First-principles data

r²SCAN run on RhNiSi4 (R-3m) (remark: without LO-TO splitting) finished: highest zone-center phonon = 384 cm-1
PET-MAD-S 1.6 (machine-learned potential) run on ScInN2 (Pmn21) (remark: without LO-TO splitting) finished: highest zone-center phonon = 602 cm-1
PET-OMat-S (machine-learned potential) run on rhombohedral Cd4S4SnTe (#160) (remark: without LO-TO splitting) finished: highest zone-center phonon = 233 cm-1
Stillinger-Weber (force field) run on rhombohedral S2Se2TeZn5 (#160), -1.5% equibiaxial strain in (10-10) (remark: without LO-TO splitting) finished: highest zone-center phonon = 437 cm-1
GGA-PBEsol run on orthorhombic HgMgSe2 (#26) (remark: without LO-TO splitting) finished: highest zone-center phonon = 278 cm-1
MACE-MPA-0 (machine-learned potential) run on DyPtSi3 (I4mm) (remark: without LO-TO splitting) finished: highest zone-center phonon = 379 cm-1
r²SCAN run on orthorhombic CoLaY (#71), at a pressure of 8 GPa (remark: without LO-TO splitting) finished: highest zone-center phonon = 207 cm-1
r²SCAN run on rhombohedral BiF6K2Rb (#146), +1% equibiaxial strain in (11-20) (remark: without LO-TO splitting) finished: highest zone-center phonon = 424 cm-1
CHGNet 0.3.0 (machine-learned potential) run on MAX-phase AlNTi2, -1% equibiaxial strain in (0001) (remark: without LO-TO splitting) finished: highest zone-center phonon = 533 cm-1
MACE-MPA-0 (machine-learned potential) run on tetragonal Nb5Sb2Ti (#115) (remark: without LO-TO splitting) finished: highest zone-center phonon = 233 cm-1
GGA-PBEsol run on monoclinic AlAsPSc (#8) (remark: without LO-TO splitting) finished: highest zone-center phonon = 392 cm-1
GGA-PBEsol run on InB2AlN4 (I-4) (remark: without LO-TO splitting) finished: highest zone-center phonon = 849 cm-1
r²SCAN run on cubic Cr3Ge (#223), -1% equibiaxial strain in (001) (remark: without LO-TO splitting) finished: highest zone-center phonon = 345 cm-1
PET-OMat-S (machine-learned potential) run on trigonal AlN4RuW2 (#156) (remark: without LO-TO splitting) finished: highest zone-center phonon = 832 cm-1
r²SCAN run on hexagonal BaGeZn (#194), +0.8% equibiaxial strain in (0001) (remark: without LO-TO splitting) finished: highest zone-center phonon = 184 cm-1
PET-MAD-S 1.6 (machine-learned potential) run on orthorhombic CSiTaTi (#25) (remark: without LO-TO splitting) finished: highest zone-center phonon = 751 cm-1